formula; space group; system; method; result
Ni3ZnC; Pm-3m; Ge substituting for C (Ge_{C}), substitution level 1/8; vdW-DF3-opt2; electronic DOS in a window of about ±0.4 eV centered on the Fermi energy 0.505 states/eV per atom
Ba6Os2N6O; R-3; neutral H interstitial, 30-atom cell; AM05; "electronic DOS in a window of about ±0.4 eV centered on the Fermi energy 0.590 states/eV per atom; total magnetization of the cell 0.028 Bohr magnetons; largest single-site spin moment (m_max) 0.025 Bohr magnetons"
Sr4Ca2Pt3Li3; P1; -; DFT (r2SCAN); "electronic DOS in a window of about ±0.4 eV centered on the Fermi energy 0.544 states/eV per atom; alloy formation enthalpy from the R3m parent compounds Sr2PtLi and Ca2PtLi 1.106 meV per atom"
BaSr2Zn; P4mm; neutral vacancy on the Sr sublattice (V_{Sr}) (12-fold site), 32-site supercell; hybrid DFT (HSE06); electronic DOS in a window of about ±0.4 eV centered on the Fermi energy 0.938 states/eV per atom
Ti3Nb2; I4/mmm; neutral interstitial H (H_{i}), 25-site supercell; vdW-DF; electronic DOS in a window of about ±0.4 eV centered on the Fermi energy 1.424 states/eV per atom
AuSn3Sb2; I4/mmm; Mg substituting for Sn (next to 4 Au and 2 Sb), 1 in 15; r2SCAN+SOC; electronic DOS in a window of about ±0.4 eV centered on the Fermi energy 0.432 states/eV per atom
BaNiSi2; P21/m; -; HSEsol; electronic DOS in a window of about ±0.4 eV centered on the Fermi energy 0.428 states/eV per atom
PdPt2Sb2; R-3m; In substituting for Sb (In_{Sb}), substitution level 1/14; MS1; electronic DOS in a window of about ±0.4 eV centered on the Fermi energy 0.390 states/eV per atom
Hf4Co7Ge6; Im-3m; Sn substituting for Co (Sn_{Co}) (6-fold site), substitution level 1/14; DFT (r2SCAN); electronic DOS in a window of about ±0.4 eV centered on the Fermi energy 0.621 states/eV per atom
Fe3Co5; R-3m; neutral vacancy on the Co sublattice (V_{Co}) (next to 8 Co), 32-site supercell; r2SCAN+rVV10; "electronic DOS in a window of about ±0.4 eV centered on the Fermi energy 0.554 states/eV per atom; DOS spin polarization near EF -50.05 %; total magnetization of the cell 69.72 Bohr magnetons; largest single-site spin moment (m_max) 3.064 Bohr magnetons"
Ta3Ru4Al; P4/mmm; Si substituting for Al (Si_{Al}), substitution level 1/4; DFT (PBEsol); electronic DOS in a window of about ±0.4 eV centered on the Fermi energy 0.615 states/eV per atom
CaPd2PAs; I4mm; -; MS1; electronic DOS in a window of about ±0.4 eV centered on the Fermi energy 0.397 states/eV per atom